Calculated properties

crystal & case & theory & remark & a [Å] & unit-cell edge length b [Å] & c lattice parameter [Å] & Vf.u. [Å³] & avg. ∠M–X–M (X = anion linking MX₆ octahedra) [deg] & maximum lattice angle deviation from 90° [deg] \\
\hline
Sr-site co-substituted SrHfO3 perovskite (1 Bi + 1 Na, 8-f.u. cell) & cell relaxed to zero stress, most favorable configuration found, in space group Pm, pseudocubic coordinate system with a ≤ b ≤ c & DFT-LDA & not checked against measurements; functionals give different space groups & 4.022 & 4.026 & 4.026 & 65.17 & 153.6 & 0.8 \\